Simulation summary

| crystal | system | theory | remark | size of the quadrupole coupling C_Q of ²H (mean over the 7 sites where it's bonded to 1 In) [MHz] | size of the quadrupole coupling C_Q of ²H (mean over the 3 sites where it's bonded to 1 In and 1 Zn) [MHz] |
|---|---|---|---|---|---|
| amorphous InGaZnO4 of low density (4.75 g/cm³) | H on metal at interstitial H (charge -1) | LAK on r2SCAN geometries | such values missed their lab check, which had only other elements; a learned potential made the glass; some sites aren't minima in HSE06; some sites include a lasting rearrangement of the glass; most sites probably have a lower form | 0.057 | 0.056 |